Simulation summary

FePt$_4$Cu$_3$ [P4/mmm, no. 123] by r2SCAN → nearest neighbours (Fe–Pt) 2.63 Å, nearest neighbours (Pt–Cu) 2.63 Å
YIn$_2$ [Imma, no. 74] by r2SCAN → nearest neighbours (In–In) 2.86 Å, nearest neighbours (Y–In) 3.28 Å
Ba$_2$IF$_3$ [P$\bar{3}$m1, no. 164] by r2SCAN → nearest neighbours (Ba–F) 2.61 Å, nearest neighbours (F–F) 2.86 Å, nearest neighbours (Ba–I) 3.68 Å
Yb(SeO3)F [P21/c] by r2SCAN → nearest neighbours (Se–O) 1.68 Å, nearest neighbours (Yb–F) 2.17 Å